Calculated properties

According to r²SCAN+rVV10, the reaction P=O + H2O → P(OH)-OH of one molecule with one P=O bond in phosphorus-doped oxide (PSG) with 1 P per 8 Si (Si<sub>32</sub>P<sub>4</sub>O<sub>74</sub> cell) (at one 1.45 Å bond picked as typical, with the attacked P bonded to O at 1.45, O at 1.55, O at 1.55 and O at 1.59 Å, and the double bond's O to 1 P, in the product) (remark: the glass is a bond-switching model) has a distance from the attacked P to the double bond's O of 1.56 Å, a P–O distance (attacked atom to the molecule's O) of 1.69 angstrom, a distance between the O of the molecule and the transferred H of 2.17 angstrom and a distance from the double bond's O to the transferred H of 0.98 Å.
At the r²SCAN+rVV10 level, the reaction P=O + H2O → P(OH)-OH of one molecule with one P=O bond in BPSG (Si<sub>28</sub>B<sub>6</sub>P<sub>4</sub>O<sub>75</sub> model, Si:B:P = 14:3:2) (at one 1.46 Å bond picked for a low transition state, with the attacked P bonded to 4 O, and the double bond's O to 1 P, with the molecule beside it, before it reacts) (remark: the glass is a bond-switching model) shows a distance from the attacked P to the double bond's O of 1.46 Å, a P–O distance (attacked atom to the molecule's O) of 2.76 angstrom, a distance between the O of the molecule and the transferred H of 0.99 angstrom and a distance from the double bond's O to the transferred H of 2.17 Å.